AgAl3As2Te2 (space group No. 115) by HSE06 with spin-orbit coupling where it matters, at 300 K -> HSE06 hole DOS mass 1.07 m₀
GaAl3N4 (space group Pm) by hybrid DFT (HSE06) -> HSE06 hole DOS mass 2.47 m₀, hole Fermi surface complexity factor (HSE06) 1.7, smallest eigenvalue of the HSE06 hole effective mass tensor 1.36 m₀, mh* in the heaviest direction (HSE06) 3.10 m₀, smallest HSE06 direct gap between the top two valence bands near the band edge 0.01 eV, assured hole complexity factor calculated with the HSE06 hybrid functional 1.7
AsIn3P2 (space group No. 9) by HSE06 with spin-orbit coupling where it matters, at 300 K -> HSE06 hole DOS mass 0.65 m₀
potassium tellurite (space group No. 147) by HSE06 with spin-orbit coupling where it matters, at 300 K -> HSE06 hole DOS mass 3.19 m₀